Simulation summary

Compound, Symmetry, Method, Remark, ΔE_mix vs. Cmmm SrCu2O3 and Cmmm PbCu2O3 [meV per atom]
Cu4PbSrO6, C2/m, DFT (r2SCAN), doubtful: the cell and its end members may not have kept one structure, -4.081